Crystal; Space group; Functional; Remark; Mixing energy relative to YIr and YCu in the Pm-3m structure [meV atom⁻¹]
Y2CuIr; No. 123; optB88-vdW; doubtful: it includes the strain energy of another functional's geometry; -41.09
Y4CuIr3; No. 229; optB88-vdW; doubtful: it includes the strain energy of another functional's geometry; -32.59
Y4Cu3Ir; No. 229; optB88-vdW; doubtful: it includes the strain energy of another functional's geometry; -30.31